DFT results

GGA-PBEsol predicts that the (11-20) facet of MgLa2MnO6 (space group R-3) (5.5 Å thick film) (remark: doubtful: the result may have an error that comes from the set-up or the analysis) has a maximum atom-resolved spin moment of 2.328 μB.
r2SCAN meta-GGA gives a neutral Se vacancy (site 3 of 3) in La8Ge3Se5 (space group R-3m) (32-atom cell) a mean outward relaxation of the nearest neighbours around the defect of 0.021 Å and a largest displacement of a host atom of 0.039 Å.
r2SCAN meta-GGA gives antimony incorporated on the selenium sublattice (Sb_Se) (site 4 of 4) in Cd3SSe2 (space group P3m1) (Sb doping level: 8.33%) a lattice constant a of 4.281 Å, a unit cell dimension c of 21.19 Å, an average of the 4 shortest interatomic distances from the doping site of 2.756 Å and a change in average atomic volume of 1.041 %.
SG4 gives iron incorporated on the nickel sublattice (Fe_Ni) in HfNiSi2 (space group P4/nmm) (site fraction 1/8) a density of states within about 0.4 eV of the Fermi energy of 0.568 states/eV per atom.